wurtzite BeO, complex formed by a F dopant on an O site and a H interstitial defect (F_O–H_i), charge 0, atom: Be with 1 F at 1.56 Å and 3 O at 1.62 Å, 1.6 Å from the defect; r²SCAN ΔSCF (remark: such values missed their lab check, which had only other elements); Be 1s core-level shift relative to the perfect crystal: 0.42 eV; Be 1s BE shift due to initial-state effects, relative to the perfect lattice: 0.26 eV; screening contribution to the Be 1s binding-energy shift with respect to the pristine crystal: 0.16 eV